Calculated properties

When initially bare monoclinic HfO2(-111), after replacing 3.1 O per nm² by 2 F each (1.31 nm² cell) is calculated with r2SCAN+rVV10 (remark: from a provisional projection), the mean ICOHP in the starting surface of the hafnium–oxygen back bonds that remain intact, surface Hf subsequently bonded to 1 added F is -4.26 eV and the ICOHP_avg,after of retained Hf–O back bonds for surface Hf coordinated by 1 added F is -4.39 eV.

We ran r2SCAN+rVV10 on hydroxylated anatase TiO2(001), with 4.7 terminal OH per nm², after replacing 0.8 OH per nm² by Cl (1.28 nm² cell) (remark: a rebuilt layer, which a real surface needn't reach; from a provisional projection) and found that its mean ICOHP in the starting surface of the titanium–oxygen back bonds that remain intact, surface Ti subsequently bonded to 1 added Cl is -3.67 eV and its ICOHP_avg,after of retained Ti–O back bonds for surface Ti coordinated by 1 added Cl is -4.12 eV.